Calculated properties

When Mg2PtAuGa (C2/c, No. 15) is calculated with r2SCAN meta-GGA, the density is 9.361 g/cm³, the mean distance to the nearest neighbour is 2.606 Å, the lattice constant a is 8.954 Å, the lattice constant b is 5.439 Å, the lattice constant c is 8.425 Å and the β of the conventional cell is 118.0 °.
When SnBiSe3 (R-3, No. 148) is calculated with r²SCAN+D3(BJ), the density is 6.381 g/cm³, the mean distance to the nearest neighbour is 2.639 Å, the lattice constant a is 7.031 Å, the lattice constant c is 20.59 Å and the mean distance from the Sn site to its 4 nearest neighbours is 2.598 Å.
We ran r2SCAN meta-GGA on GeSn5C2 (R3m) and found that its density is 6.427 g/cm³ and its mean distance from the Sn site to its first shell of neighbours is 2.784 Å.
We ran HSE06 hybrid DFT on Cs2AgI (R3m, No. 160) and found that its density is 3.464 g/cm³, its mean distance to the nearest neighbour is 3.905 Å, its lattice constant a is 5.397 Å, its lattice constant c is 28.53 Å and its mean distance from the I site to its 6 nearest neighbours is 3.893 Å.